## potassium triselenide (K2Se3) (Cc, No. 9)
SCAN results
calculated largest Eg near the Fermi energy: 0.963 eV
calculated energy gap between occupied and unoccupied states: 0.963 eV

## LuSH (P4/nmm), neutral H vacancy, 24-atom cell
r2SCAN+D3(BJ) results
remark: doubtful: the moment doesn't fit the electron count, so bands are partly filled on this k-mesh
calculated largest Eg near the Fermi energy: 0.598 eV
calculated energy gap between occupied and unoccupied states: 0.000 eV

## TeSe5 (P1, No. 1), neutral Se monovacancy (VSe) (site 5 of 5), 30-atom supercell
GGA-PBEsol results
remark: doubtful
calculated largest Eg near the Fermi energy: 0.213 eV
calculated energy gap between occupied and unoccupied states: 0.000 eV

## SnO (Pmn21), under +2.4% of biaxial strain in the (010) plane
HSE06 results
calculated largest Eg near the Fermi energy: 2.166 eV
calculated energy gap between occupied and unoccupied states: 2.166 eV
experimental value: unstrained SnO (P4/nmm): band gap 0.7 eV (indirect, approximate)